Simulation summary

compound  symmetry  case  lab value  method  remark  calculated band gap [eV]
SrAl₂ZrO₆  R32, no. 155  -  -  PBE0@PBE  -  6.11
NbMoRu₂  P4/mmm, no. 123  (100) biaxial strain, ε = -0.75%  -  DFT (PBEsol)  -  0.00
orthorhombic nickel monosilicide  Pnma, no. 62  -  band gap = 0 eV (metallic, no gap)  RPBE  -  0.00
Li₂TaNbO₆  R3, no. 146  -  -  HSE06+D3(BJ)  -  5.02
cubic zirconium(IV) oxide  Fm3̄m, no. 225  -  band gap = 5.8 eV (cubic fluorite, indirect)  GW (G0W0 from PBE)  -  4.77
Pb₂AsTaO₆  Amm2, no. 38  uniaxial strain ∥ [001]: +1%  -  revPBE  -  0.99
PbSbAsO₆  P312, no. 149  (0001) biaxial strain, ε = +1.2%  -  DFT-LDA  -  1.68
PbGeSiN₄  Pm, no. 6  in the SnGeSiN₄ lattice  -  HSE06@PBE  -  1.74
wurtzite cadmium(II) selenide  P6₃mc, no. 186  -  band gap = 1.7 eV (bulk)  DFT (PBE)  -  0.73
tetragonal strontium hafnium oxide  -  (001) plane strained biaxially by -2.25%, remaining dimensions unchanged  unstrained SrHfO3 (cubic perovskite, Pm-3m): band gap = 6.1 eV  DFT (PBEsol)  doubtful  4.07
AlGaNAs  P6̄m2, no. 187  -  -  PBE+D3(BJ)  -  0.00
BaSrTi2O6  Pm  +2.25% uniaxial strain along [010]  Ba0.5Sr0.5TiO3 (alloy, Pm-3m): optical gap = 3.05 eV (film, spin-coated at 5500 rpm on Si, annealed at 850 C, Tauc plot from reflectance)  HSE06 hybrid DFT  doubtful: the cells may differ in a second way, such as a distortion that only some of them made, so their differences needn't come from the stated change  3.25